Relaxed structures from a DFT study of a free-standing (-111) film of 6 cation layers cut from monoclinic (P21/c) HfO2; bare, doped with 2 La for Hf and 1 O vacancy per 44 Å² cell

They can include metastable forms, forms that only their symmetry keeps from distorting, and reference structures, such as a clean host or a free molecule. Many lattices were held, and may come from another functional. Learned potentials proposed many of the starting structures, and made any amorphous part.

A film (22 Hf, 2 La and 47 O atoms), relaxed in r2SCAN+rVV10:
71
Lattice="6.6928 0 0 3.2212 6.5086 0 0 0 31.9" pbc="T T F"
O 8.487 4.213 7.007
O 5.528 3.371 7.449
O 0.303 0.031 7.564
O 3.386 2.211 7.945
Hf 3.547 4.317 7.9
Hf 5.371 1.428 8.168
O 7.222 6.351 8.157
Hf 7.133 4.299 8.437
Hf 2.082 0.718 8.459
O 7.322 2.161 8.952
O 5.141 5.247 9.161
O 2.357 4.429 9.498
O 5.129 1.702 10.129
O 2.366 0.99 10.511
O 6.874 4.083 10.737
Hf 7.078 1.917 11.051
O 3.426 6.386 11.208
Hf 5.365 5.451 11.287
Hf 8.817 4.823 11.483
O 4.06 3.915 11.598
Hf 3.858 1.899 11.755
O 7.32 6.233 12.058
O 1.896 2.797 12.258
O 5.777 2.049 12.615
O 5.163 5.845 13.31
O 9.053 5.078 13.674
O 3.63 1.663 13.883
Hf 7.08 5.989 14.2
Hf 2.128 3.076 14.446
O 6.885 3.97 14.38
Hf 5.595 2.393 14.629
O 0.82 1.507 14.686
Hf 3.875 5.996 14.88
O 4.103 3.807 15.193
O 5.359 0.384 15.432
O 5.801 6.222 15.792
O 1.945 3.373 16.438
O 5.796 2.609 16.802
O 3.635 5.73 17.014
Hf 3.853 3.54 17.347
Hf 5.679 0.61 17.618
Hf 5.569 6.458 17.823
O 3.799 1.521 17.943
O 7.522 5.582 17.873
Hf 7.303 3.563 18.023
O 0.88 1.474 18.306
O 5.31 4.473 18.496
O 2.561 3.606 18.902
O 5.839 0.378 19.71
O 2.266 0.12 19.949
O 6.929 3.471 20.153
Hf 0.711 1.405 20.684
La 4.062 1.6 20.701
La 8.988 4.729 20.896
Hf 5.678 4.91 21.085
O 4.222 3.688 21.371
O 7.253 6.017 21.797
O 2.03 2.326 21.9
O 4.107 6.168 22.013
O 6.088 1.871 22.087
O 5.899 4.495 23.214
O 3.972 1.474 23.356
O 8.806 4.577 23.391
Hf 7.298 6.038 23.823
Hf 5.674 2.496 23.934
Hf 2.378 2.609 23.917
Hf 3.971 5.568 23.981
O 5.896 0.31 24.557
O 2.277 0.182 24.658
O 4.032 3.605 24.772
O 7.38 2.675 24.893

A film (22 Hf, 2 La and 47 O atoms), relaxed in r2SCAN+rVV10:
71
Lattice="6.6928 0 0 3.2212 6.5086 0 0 0 32.1" pbc="T T F"
O 8.497 4.319 7.01
O 5.534 3.485 7.452
O 0.311 0.154 7.565
Hf 3.553 4.441 7.907
O 3.394 2.343 7.996
O 7.217 6.473 8.118
Hf 5.377 1.545 8.173
Hf 7.138 4.422 8.436
Hf 2.089 0.835 8.466
O 7.33 2.282 8.964
O 5.149 5.366 9.165
O 2.35 4.598 9.495
O 5.143 1.776 10.14
O 2.373 1.091 10.521
O 6.882 4.196 10.74
Hf 7.083 2.027 11.06
Hf 5.373 5.557 11.3
O 3.44 6.502 11.267
Hf 8.824 4.932 11.489
O 4.055 4.017 11.554
Hf 3.868 2.006 11.76
O 7.331 6.338 12.079
O 1.905 2.906 12.262
O 5.775 2.214 12.617
O 5.186 5.865 13.332
O 9.057 5.154 13.693
O 3.643 1.752 13.881
Hf 7.085 6.071 14.219
Hf 2.14 3.147 14.448
O 6.911 4.06 14.491
O 0.815 1.576 14.596
Hf 5.608 2.47 14.646
Hf 3.874 6.088 14.894
O 4.117 3.886 15.227
O 5.362 0.478 15.454
O 5.791 6.362 15.792
O 1.98 3.257 16.455
O 5.854 2.645 16.833
O 3.642 5.832 16.991
Hf 3.889 3.617 17.351
Hf 5.629 0.668 17.675
Hf 2.372 0.053 17.81
O 3.76 1.619 17.845
O 7.497 5.656 17.77
Hf 7.37 3.626 17.986
O 0.813 1.384 18.453
O 5.393 4.577 18.488
O 2.55 4.059 18.76
O 5.579 0.481 19.943
O 2.507 0.363 20.097
O 7.206 3.239 20.061
O 4.084 3.064 20.588
Hf 0.687 1.296 20.688
La 2.324 4.457 20.98
La 5.624 4.596 21.002
Hf 4.059 1.255 21.256
O 7.371 5.817 22.002
O 6.017 1.983 22.142
O 2.073 2.091 22.072
O 3.915 5.956 22.149
O 4.003 1.301 23.396
O 5.794 4.371 23.545
O 8.794 4.357 23.6
Hf 7.288 5.822 23.969
Hf 2.341 2.347 24.122
Hf 5.659 2.35 24.123
Hf 3.929 5.393 24.11
O 2.225 0.158 24.71
O 5.859 0.166 24.698
O 3.979 3.338 24.958
O 7.343 2.526 25.09
